Simulation summary

Mn₃CSb (R3̄m) | r2SCAN meta-GGA | volume 14 Å3/atom
(101)-oriented Ag₃SbS₄ surface (I4̄2m) | r²SCAN+rVV10 (remark: perhaps lowered by a distortion) | surface energy γ 0.4 J/m²
Cr₇Ge (P4/nmm) | r2SCAN meta-GGA | volume 13 Å3/atom
Ti2TaNb7Te16 (P-6m2), double counting: fixed, bands: r2scan, kelvin: 600 | r²SCAN+DMFT at 600 K with a fixed double counting, paramagnetic | gap in the paramagnetic DMFT spectral function 0.0 eV | largest long-lived local moment along one axis in paramagnetic DMFT 0.73 μ_B | maximum DMFT instantaneous local moment √⟨m_z²⟩ 1.73 μ_B
Mg2IrO4 (C2221), no spin | r2SCAN meta-GGA | volume 11 Å3/atom
Cs4CuGaTe4 (P-42m) | HSE06 hybrid DFT | theoretical band gap 2.1 eV
CsScO2 (I-42d) | r²SCAN+rVV10 | calculated density 4.29 g/cm3 | energy above the convex hull of competing phases -3 meV atom⁻¹ | cohesive energy of the solid 5.64 eV per atom
In₂Ge₂Te₅ (P312) | r²SCAN+rVV10 | calculated density 5.81 g/cm3 | energy above the convex hull of competing phases 78 meV atom⁻¹ | cohesive energy of the solid 3.08 eV per atom | electronic density of states at the Fermi level N(EF) 0.12 per eV per atom
TiNi₃ (R3̄m) | r2SCAN meta-GGA | ΔEf -0.5 eV per atom; vs observed: TiNi3 (P63/mmc): formation enthalpy = -140.16 kJ/mol (298 K)
ScNiAg3Bi3 (Pmmn) | r²SCAN+rVV10 | volume 22 Å3/atom
PbFe₂TeO₆ (Cmc2₁) | r²SCAN+U | volume 13 Å3/atom
Ti₃Mn₃C (Fd3̄m) | GGA-PBEsol (remark: the magnetic order is undecided) | total magnetic moment per atom 0.1 μB per atom
Au₂MoO₄ (P2/c) | r2SCAN meta-GGA | volume 14 Å3/atom
Nb₆C (P1̄), no spin | r2SCAN meta-GGA | calculated density 8.19 g/cm3 | cohesive energy of the solid 6.82 eV per atom | electronic density of states at the Fermi level N(EF) 0.83 per eV per atom
NiTcO₃ (R3c) | r²SCAN+U | volume 10 Å3/atom
LaBi3O6 (C2) | r²SCAN+rVV10 | volume 18 Å3/atom